## ordered BaGa3Si0.5Ge0.5 (Amm2), superlattice with a 1 + 1 repeat
DFT (r2SCAN) results
volume: 22.3 A^3/atom

## Ge4SPoTe2 (Fmm2)
DFT (PBEsol) results
volume: 25.6 A^3/atom

## BaScN3 (Pm-3m)
DFT (r2SCAN) results
volume: 15.7 A^3/atom

## TaMoCr2C2 (Pm)
DFT (r2SCAN) results
volume: 11.4 A^3/atom

## MgNd2CoCd (P4/mmm)
DFT (r2SCAN) results
remark: doubtful: the cell isn't fully relaxed
volume: 26.7 A^3/atom

## ordered Cd0.5Hg0.5Se (P-4m2), superlattice with a 3 + 3 repeat
DFT (PBEsol) results
volume: 28.6 A^3/atom

## MnFeCo2Ge2 (P2_1/c), superlattice with a 2 + 2 repeat
DFT (r2SCAN) results
volume: 12.7 A^3/atom

## CsKCeI5Br (Cm), superlattice with a 2 + 2 repeat
DFT (r2SCAN) results
volume: 46.0 A^3/atom